Compound, Symmetry, Case, Functional, Result
Al2PAs, P-4m2, -1.2% (001) biaxial strain, DFT-PBE, volume per atom 21.9 Å³/atom
La2BiInO6, P-6m2, -, RPBE, ΔEf -2.30 eV per atom